Calculated properties

formula  system  method  remark  emission FWHM at 0 K for electron capture in charge state 0 [eV]  luminescence band width at 0 K for capture of a hole by the defect with charge -1 [eV]
corundum (Al2O3)  Cu_{Al}, net spin moment: 2 μB for charge 0, 1 μB for charge -1  DD-r²SCAN  such values missed their lab check  0.75  0.70